Q: What does r2SCAN give for ordered Mg$_{0.5}$Cd$_{0.25}$Hg$_{0.25}$Se in I$\bar{4}$2m?
A: The reciprocal of the direction-averaged inverse hole effective mass is 0.350 m₀, the G$_{VRH}$ is 15.98 GPa, the E$_{Hill}$ is 43.36 GPa, the elastic tensor component C$_{11}$ is 63.73 GPa and the elastic tensor component C$_{12}$ is 44.89 GPa.

Q: What does PBEsol give for BeHg$_2$Zn$_2$S$_5$ in C222$_1$?
A: The reciprocal of the direction-averaged inverse hole effective mass is 0.312 m₀.

Task: estimate the rev-vdW-DF2 result for HfPtS$_4$ in P1 (remark: doubtful).
Answer: reciprocal of the direction-averaged inverse hole effective mass 1.008 m₀

Task: estimate the r2SCAN+rVV10 result for ordered Zr$_{0.5}$Ti$_{0.5}$O$_2$ in P$\bar{4}$2$_1$m.
Answer: reciprocal of the direction-averaged inverse hole effective mass 2.214 m₀

Task: estimate the r2SCAN result for ordered Hg$_{0.25}$Zn$_{0.75}$S$_{0.875}$Se$_{0.125}$ in P3m1.
Answer: reciprocal of the direction-averaged inverse hole effective mass 0.540 m₀

Task: estimate the r2SCAN result for Ba$_3$Ga$_2$O$_6$ in I4/mmm.
Answer: reciprocal of the direction-averaged inverse hole effective mass 1.204 m₀

Q: What does BEEF-vdW give for Al$_6$NP$_4$As in P3m1?
A: The reciprocal of the direction-averaged inverse hole effective mass is 0.356 m₀, the G$_{VRH}$ is 31.40 GPa, the E$_{Hill}$ is 83.95 GPa, the elastic tensor component C$_{11}$ is 118.8 GPa and the elastic tensor component C$_{12}$ is 84.73 GPa.

Q: What does PBEsol give for Be$_2$HgZn$_2$Se$_5$ in R3m (-0.75% axial strain in the [11$\bar{2}$0] direction)?
A: The reciprocal of the direction-averaged inverse hole effective mass is 0.360 m₀, the ΔE vs. the undeformed cell is 0.306 meV/atom and the σ (uniaxial, tension positive) is -0.565 GPa.

Task: estimate the r2SCAN result for NaHfPO5 in C2/c (remark: doubtful).
Answer: reciprocal of the direction-averaged inverse hole effective mass 0.904 m₀

Task: estimate the rev-vdW-DF2 result for tantalum(V) oxide (Ta$_2$O$_5$) in C2/m (remark: doubtful).
Answer: reciprocal of the direction-averaged inverse hole effective mass 2.098 m₀

Task: estimate the r2SCAN result for CuAgSc2S3Te in Cm (on the lattice of CuAgAl2S3Te).
Answer: reciprocal of the direction-averaged inverse hole effective mass 0.924 m₀

Task: estimate the EV93 result for scheelite-type LuVO4 in I41/a.
Answer: reciprocal of the direction-averaged inverse hole effective mass 2.256 m₀

Q: What does r2SCAN+D3(BJ) give for tungsten sulfide tetrachloride (WSCl$_4$) in P$\bar{1}$ (remark: doubtful)?
A: The reciprocal of the direction-averaged inverse hole effective mass is 3.285 m₀.

Q: What does r2SCAN+rVV10 give for Pb$_3$CdS$_2$Se$_2$ in R3m (ε$_{biax}$ = -2.25% in the (11$\bar{2}$0) plane)?
A: The reciprocal of the direction-averaged inverse hole effective mass is 0.315 m₀.

Task: estimate the r2SCAN result for Sr$_3$CdSb$_2$O$_9$ in P$\bar{3}$m1 (remark: doubtful).
Answer: reciprocal of the direction-averaged inverse hole effective mass 0.880 m₀

Task: estimate the r2SCAN+D3(BJ) result for C$_{12}$H$_8$N$_2$O$_4$ in P$\bar{1}$ (under 2 GPa pressure) (remark: doubtful).
Answer: reciprocal of the direction-averaged inverse hole effective mass 6.225 m₀